{"formula": "ScPtSi", "sg": "Pnma", "case": "r2SCAN structure, axes b < a < c", "xc": "DFT-HSE06", "specific Sharvin conductance, (001) plane [×10¹⁵ S/m²]": 0.255, "specific Sharvin conductance, (100) plane [×10¹⁵ S/m²]": 0.324, "specific Sharvin conductance, (010) plane [×10¹⁵ S/m²]": 0.596, "specific Sharvin conductance, (110) plane [×10¹⁵ S/m²]": 0.527, "specific Sharvin conductance, (101) plane [×10¹⁵ S/m²]": 0.304, "specific Sharvin conductance, (011) plane [×10¹⁵ S/m²]": 0.539}
{"formula": "4H-SiC", "sg": "P63mc", "case": "Fe on C's site, 4H polytype, quasi-cubic (k) C site, charge +2, 2 unpaired electrons, Fe relaxed off the site, no free-carrier scattering, 1e20 defects/cm³, 300 K, relaxation-time approximation", "xc": "PBEsol (partly with r²SCAN force constants) + T-matrix and Boltzmann transport", "remark": "the same calculation in r2SCAN missed its lab check on dopants that give free carriers; the defect's scattering is probably a little low; leaves out scattering by the defect's spin or reorientation; may not be converged in the phonon mesh; from a small supercell, whose images affect the defect strongly; rough, as it relaxed to another structure than r2SCAN's; that move may be an artifact of one k-point; sensitive to a small gap between the defect's levels", "50% accumulation frequency of the lattice thermal conductivity [THz]": 2.0, "phonon mean free path Λ corresponding to a normalized cumulative thermal conductivity of 50% [nm]": 1600}
{"formula": "clean NiSi(010) (Pnma setting, b the shortest axis)", "case": "Cl atom (bonded to Si of the surface; Cl-surface Si 2.12 Å) of reacted GeCl4 (split into Cl3Ge (on Ni and Si) and Cl (on Si)), coverage 0.89 per nm²", "xc": "RPBE ΔSCF on r²SCAN+rVV10 geometries", "remark": "its lab check passed, but had no case like this; the thin slab distorts; the surface is metastable, as it has a lower form; other products may be lower", "Cl 2p3/2 BE (vs. E_F, one-point calibration to experiment) [eV]": 198.64}
{"formula": "HCO* dissociation to CO* + H* at the (0001) surface of ruthenium", "xc": "rev-vdW-DF2", "remark": "not checked against measurements", "energy change of the surface reaction, each species adsorbed on its own [eV]": -1.04}
{"formula": "MoO2Br* dissociation to MoOBr* + O* over the hexagonal MoSi2(10-11) surface with Si termination", "xc": "harmonic transition-state theory on optB88-vdW//rev-vdW-DF2", "remark": "the same calculation in rev-vdW-DF2 missed its lab check on barriers; no saddle, as the path falls straight to the products", "log10 of the forward rate constant in s⁻¹ at 200 °C": 3.7, "log10 of the forward rate constant in s⁻¹ at 300 °C": 5.2, "log10 of the forward rate constant in s⁻¹ at 400 °C": 6.3, "log10 of the reverse reaction rate per site in s⁻¹ at unit coverages and 300 °C": 4.8}
{"formula": "otherwise unpassivated Si(001)-(2×1)", "case": "reaction GaCH3* → Ga* + CH3* (decomposition of an adsorbed fragment; the group's CH3 moves to a surface Si atom that is two bonds from its site) bridging the two atoms of one dimer (Si and Si), 2.36 nm² cell", "xc": "RPBE//r²SCAN+rVV10", "remark": "r2SCAN+rVV10 missed its lab check on barriers; the surface rearranged as it relaxed", "activation barrier relative to the start of the reaction pathway [eV]": 0.90, "reverse barrier [eV]": 1.93}
{"formula": "amorphous Ga2O3 (a-Ga2O3)", "case": "Ga atom (with a share of the trapped electrons; neighbours O at 1.98, 1.99 and 2.20 Å; nearest metal Ga at 2.96 Å; 1.98 Å from the defect) at interstitial H (charge -1; as a hydroxyl; nearest metals Ga at 2.0 Å, Ga at 2.5 Å, Ga at 2.5 Å, Ga at 3.1 Å and Ga at 3.7 Å)", "xc": "LAK ΔSCF on r²SCAN geometries", "remark": "not checked against measurements; a learned potential made the glass; metals trap two of the electrons, and in HSE06 such forms are almost never as stable as charge +1; without the cell's charged background, about 0.2 eV higher per unit of positive charge", "E_B(Ga 2p) − ⟨E_B(Ga 2p, defect-free film)⟩ [eV]": -1.17}
{"formula": "reaction Co(Me-amd)2(g) + AlI3(g) → CoAl(s) + 2 CH3CN(g) + 2 HCN(g) + H2(g) + 3/2 I2(g) + 2 CH4(g)", "case": "Me-amd: N,N'-dimethylacetamidinate", "xc": "r²SCAN+rVV10//rev-vdW-DF2", "remark": "this method missed its lab check, putting depositions too far uphill", "ΔE_el for the reaction [eV]": 4.91, "Gibbs reaction energy at 200 °C, all gases at 1 bar each [eV]": 0.07, "Gibbs reaction energy at 300 °C, all gases at 1 bar each [eV]": -0.80, "Gibbs reaction energy at 400 °C, all gases at 1 bar each [eV]": -1.66}
{"formula": "TaCl5 adsorbed at the a-Al2O3 surface with an F density of 7.2 per nm²", "case": "coverage 0.90 per nm², intact", "xc": "HSE06-D3//r²SCAN+rVV10", "remark": "not checked against measurements; one small patch, and a learned potential made the glass; the surface is metastable, as it has a lower form; a bond of the surface opens", "E_ads (negative for stable adsorption) [eV]": -1.67}
{"formula": "non-crystalline Si2N2O", "case": "reaction Si-O + NH3 → Si-NH2 + H-O of one molecule with one Si-O bond, at one 1.67 Å bond picked for a low product, with the attacked Si bonded to 2 O and 2 N, and the leaving O to 2 Si at an angle of 89° to the bond", "xc": "PBE0-D3(BJ) on r²SCAN+rVV10 geometries", "remark": "not checked against measurements; a learned potential made the glass", "reactant complex energy with respect to the isolated molecule and the empty glass [eV]": 0.36}
{"formula": "gas-phase reaction Ru(EtCp)(dmpd) + Si(OH)(NH2)3 → Ru(OSi(NH2)3)(dmpd) + EtCpH", "case": "second reactant: a molecular model of a silanol on nitride; surface modeled: silicon nitride; EtCpH: 1-ethylcyclopentadiene, dmpd: 2,4-dimethylpentadienyl", "xc": "r²SCAN-D4//ωB97X-D3(BJ)", "remark": "not checked against measurements; the saddle lies below the separated products; another of the model's groups binds in the highest saddle, which may lie too low; part of the path wasn't followed, so the barrier may be higher", "singlet TS enthalpy relative to isolated reactants (T = 298 K) [kJ/mol]": 99.6}
{"formula": "wurtzite AlN co-doped with Ca (8.33% of cation sites) and Ti (8.33% of cation sites)", "case": "(0001) film at +2% biaxial strain, one quasi-random Al40Ca4Ti4N48 cell, single domain", "xc": "r²SCAN+rVV10", "remark": "this method missed its lab check", "d33,f along the film normal [pm/V]": 8.79}
{"formula": "AlSb", "sg": "F-43m", "case": "interstitial O, charge -2, no free-carrier scattering, 1e20 defects/cm³", "xc": "r²SCAN + T-matrix and Boltzmann transport", "remark": "this method missed its lab check on dopants that give free carriers; the defect's scattering is probably a little low", "κ_L (300 K, massless defect, IFC perturbation only) [W m-1 K-1]": 18.6}
{"formula": "polar orthorhombic (Pca21) Hf0.5Zr0.5O2 with Ge on 3.12% of the cation sites and uncompensated vacancies on 3.12% of the O sites", "case": "stress-free, one quasi-random Zr16Hf15GeO62 cell, uniform polarization reversal with oxygen crossing the cation planes, through Pbcm", "xc": "DFT-r2SCAN", "remark": "not checked against measurements", "ΔE_sw (switching barrier) [meV per formula unit]": 147.7, "total energy change on polarization reversal with the dopant configuration frozen [meV per formula unit]": 15.9, "P_s along c (ΔP/2) [μC/cm²]": 68.3}
{"formula": "underdense amorphous InGaZnO4 of density 4.75 g/cm³", "case": "Zn atom (bonded to 4 O at 1.91 to 2.09 Å), defect-free, quenched sample 2", "xc": "HSE06 on r²SCAN geometries", "remark": "such values missed their lab check; a learned potential made the glass", "⁶⁷Zn C_Q [MHz]": 14.7}
{"formula": "a-Si3N4 with 4.3 NH2/nm² and 4.3 NH/nm²", "case": "reaction [C2H2N3]* + MoCl5 → Cl* + [C2H2N3]MoCl4 at a full inhibitor layer of 1,2,4-triazole (bound by triazole + NH2* → C2H2N3* + NH3; 3.4 per nm²), 1.16 nm² cell, gas at 10 Pa", "xc": "transition-state theory on optB88-vdW//r²SCAN+rVV10", "remark": "not checked against measurements; from a constrained structure, not a true saddle; its edge-sharing tetrahedra may be unusually reactive; one patch of a glass that a learned potential made; the slab has a lower form; with estimated vibrations", "log10 of the net rate per site in s⁻¹ at 250 °C, for this reaction in the absence of competing ones": -10.6, "log10 of the net rate per site in s⁻¹ at 400 °C, for this reaction in the absence of competing ones": -8.5, "log10 of the net rate per site in s⁻¹ at 550 °C, for this reaction in the absence of competing ones": -7.3}
{"formula": "tetragonal barium titanate", "case": "Co incorporated on the Ba sublattice", "xc": "r²SCAN with HSE06 band edges", "remark": "the perfect host is probably unstable at 0 K; less sure for a partly filled d or f shell; the host's gap is unsure; this method missed its lab check", "(2+/+) defect level above the top of the valence band [eV]": 0.54, "(2+/+) defect level below the bottom of the conduction band [eV]": 2.76, "(+/0) defect level above the top of the valence band [eV]": 1.89, "(+/0) defect level below the bottom of the conduction band [eV]": 1.42}
{"formula": "SiOCH model surface of methylated a-SiO2 (2.8 Si-CH3/nm², 1.4 OH/nm²)", "case": "reaction O-H* + AlCl3 → O-AlCl2* + HCl, 1.45 nm² cell, gas at 10 Pa", "xc": "transition-state theory on optB88-vdW//r²SCAN+rVV10", "remark": "not checked against measurements; one patch of a glass that a learned potential made; the slab may have a lower form", "E_a,des of the gaseous product at 250 °C (Arrhenius) [eV]": 0.41, "decadic logarithm of the rate constant for release of the gaseous product from the surface in s⁻¹ at 250 °C": 11.7}
{"formula": "Si dangling bond with one Ge, one O and one Si neighbour near the interface of HfO2/SiO2 on (001)-oriented Si0.75Ge0.25 strained to Si", "case": "0.6 Å into the Si0.75Ge0.25 from interface 1, the upper (001) face of Si0.75Ge0.25 against SiO2, total charge 0, reaction: Si-H + H2O → Si-OH + H2", "xc": "HISS", "remark": "one path at one site in one model; the molecule starts bonded to another atom; the products have a lower arrangement; not checked against measurements", "energy of reaction (final minus initial state) [eV]": 1.92}
{"formula": "SiGe", "sg": "F-43m", "case": "recoiling Ge atom, bonded to 4 Si, 144-atom cell at 0 K, kicked along [-0.2 -1 -0.57], 29° from pointing at a bonded neighbour, on a line that passes 1.2 Å from the Si atom 2.1 Å ahead", "xc": "r²SCAN molecular dynamics", "peak kinetic energy of the most energetic secondary recoil for a primary recoil of 6.91 eV [eV]": 2.0, "peak kinetic energy of the most energetic secondary recoil for a primary recoil of 8.29 eV [eV]": 2.5, "peak kinetic energy of the most energetic secondary recoil for a primary recoil of 9.95 eV [eV]": 3.0, "peak kinetic energy of the most energetic secondary recoil for a primary recoil of 11.9 eV [eV]": 3.6, "peak kinetic energy of the most energetic secondary recoil for a primary recoil of 14.3 eV [eV]": 4.3, "peak kinetic energy of the most energetic secondary recoil for a primary recoil of 17.2 eV [eV]": 5.1}
{"formula": "m-phase Hf0.5Zr0.5O2 (P21/c) containing gadolinium at 12.5% and niobium at 12.5% of all cations", "case": "stress-free, one quasi-random Hf12Zr12Gd4Nb4O64 cell", "xc": "r²SCAN+rVV10", "cell angle beta [deg]": 98.9, "volume per cation [Å^3]": 35.07}
{"formula": "gaseous MoH2Cl3", "case": "name: trichlorodihydridomolybdenum", "xc": "B2GP-PLYP-D3(BJ)//ωB97X-D3(BJ)", "remark": "not checked against measurements", "IE_v [eV]": 8.81, "adiabatic ionisation energy to the rearranged cation [eV]": 8.35, "EA_v [eV]": 1.85, "adiabatic electron affinity (AEA) [eV]": 2.54, "vertical electron detachment energy of the anion [eV]": 3.22}
{"formula": "H_i in a-Ga-Zn-O (Ga:Zn = 2:1)", "case": "168-atom sample no. 5", "xc": "DD-PBE0 + transition-state theory with r²SCAN prefactors", "remark": "a learned potential made the glass; the activation energy is too high, to judge by measurements", "lg(D / cm² s⁻¹) at 100 °C for q = +1": -16.9, "lg(D / cm² s⁻¹) at 200 °C for q = +1": -13.8, "lg(D / cm² s⁻¹) at 300 °C for q = +1": -11.8, "lg(D / cm² s⁻¹) at 400 °C for q = +1": -10.4}
{"formula": "wurtzite gallium nitride", "sg": "P63mc", "case": "Ti incorporated on the Ga sublattice, in its lowest form at each charge", "xc": "HSEsol", "remark": "not checked against measurements", "ΔV_rel (q = +1, E_F = E_V) [Å^3]": 1.7, "trace of the relaxation volume tensor for q = +1, E_F at the CBM [Å^3]": 7.6, "slope of defect formation energy vs. (001) biaxial tensile strain, charge state +1, Fermi level at VBM [meV/%]": -83, "formation energy change per unit tensile strain under [100] uniaxial stress, q = +1, E_F at the valence band maximum [meV/%]": -28}
{"formula": "gas-phase ion-pair formation e⁻ + tBuSH → (CH3)2CSH⁺ + CH3⁻ + e⁻", "case": "parent molecule: tert-butanethiol", "xc": "B2GP-PLYP-D3(BJ)//ωB97X-D3(BJ)", "remark": "not checked against measurements", "0 K thermochemical threshold energy [eV]": 9.86}
{"formula": "wurtzite beryllium oxide", "case": "H interstitial defect, in its lowest form at each charge", "xc": "DFT-HSE06", "remark": "not checked against measurements", "ΔV_rel (q = -1, E_F = E_V) [Å^3]": 6.7, "trace of the relaxation volume tensor for q = -1, E_F at the CBM [Å^3]": -1.3, "slope of defect formation energy vs. (001) biaxial tensile strain, charge state -1, Fermi level at VBM [meV/%]": -170, "formation energy change per unit tensile strain under [100] uniaxial stress, q = -1, E_F at the valence band maximum [meV/%]": -64}
{"formula": "amorphous indium gallium zinc oxide with an atomic ratio of In:Ga:Zn = 5:1:3", "case": "Zn atom (bonded to 4 O; 2.45 Å from the defect) at interstitial H (charge -1; as a hydroxyl; nearest metals Zn at 2.4 Å, Zn at 2.5 Å, In at 2.5 Å, In at 2.9 Å and In at 3.3 Å)", "xc": "HSE06 on r²SCAN geometries", "remark": "such values missed their lab check; a learned potential made the glass; it may ionize in a larger cell; metals trap two of the electrons, and in HSE06 such forms are almost never as stable as charge +1; includes a lasting rearrangement of the glass", "⁶⁷Zn C_Q [MHz]": 18.5}
{"formula": "amorphous indium gallium zinc oxide with an atomic ratio of In:Ga:Zn = 2:1:3", "case": "12 O atoms (those within 4 Å of the defect) at an O vacancy (charge 0; the missing O was bonded to 2 In and 1 Zn; nearest metals Zn at 1.7 Å, In at 1.9 Å, In at 2.1 Å, In at 3.3 Å and Zn at 3.5 Å)", "xc": "DFT-r2SCAN", "remark": "not checked against measurements; a learned potential made the glass; it may ionize in a larger cell", "mean O 1s ΔBE (initial state, same atoms, defective minus defect-free) [eV]": 0.11}
{"formula": "non-crystalline In-Zn oxide of metal composition In:Zn = 1:3", "case": "O atom (bonded to 4 Zn at 1.94 to 2.15 Å), defect-free, quenched sample 2", "xc": "LAK on r²SCAN geometries", "remark": "such values missed their lab check; a learned potential made the glass", "¹⁷O quadrupole coupling constant (C_Q) [MHz]": -1.70}
{"formula": "tetragonal (P42/nmc) HfO2:Al with Al at a cation-site fraction of 6.25% and compensating V_O at an O-site fraction of 1.56%", "case": "clamped to the polar phase's (111) plane at -2% biaxial strain, in its own lowest orientation, one quasi-random Hf30Al2O63 cell", "xc": "DFT (LDA)", "remark": "the same calculation in r2SCAN+rVV10 missed its lab check; the polar phase is strongly distorted; the tetragonal cell is distorted, and is tetragonal only on average", "relative energy with respect to the ferroelectric Pca2_1 film [meV per formula unit]": 0.7}
{"formula": "fourth transition state in the aqueous cleavage of the Si-O bond of SiF3-OSi(NH2)3 (a cluster model of silicon oxynitride) by HF with H3O⁺", "case": "3 further explicit waters, etchant at 1 mol/L, its parts already together, associative path; at this point: Si-O breaks and H transfer", "xc": "B3LYP-D4/C-PCM", "interatomic distance r(Si-O) for the bond to the departing group [Å]": 2.097, "abs(ν_imag) [cm^-1]": 116}
{"formula": "non-crystalline In-Zn oxide of metal composition In:Zn = 1:5", "case": "Zn atom (with a share of the trapped electrons; neighbours O at 1.91, 1.97 and 2.32 Å; nearest metal Zn at 2.48 Å; 4.25 Å from the defect) at interstitial H (charge -1; as a hydroxyl; nearest metals Zn at 2.4 Å, Zn at 2.5 Å, In at 2.6 Å, Zn at 2.7 Å and In at 2.9 Å)", "xc": "r²SCAN ΔSCF", "remark": "not checked against measurements; a learned potential made the glass; it may ionize in a larger cell; metals trap two of the electrons, and in HSE06 such forms are almost never as stable as charge +1; without the cell's charged background, about 0.2 eV higher per unit of positive charge", "E_B(Zn 2p) − ⟨E_B(Zn 2p, defect-free film)⟩ [eV]": -0.17}